When SnSi5 (I-4m2) is calculated with GFN1-xTB (tight binding), the minimum optical phonon frequency ω$_{min}$ at the Γ point (imaginary modes negative) is 67.40 1/cm.

When Al$_{6}$Co$_{5}$Rh (No. 123) is calculated with MACE-MPA-0 (machine-learned potential), the minimum optical phonon frequency ω$_{min}$ at the Γ point (imaginary modes negative) is 79.39 1/cm.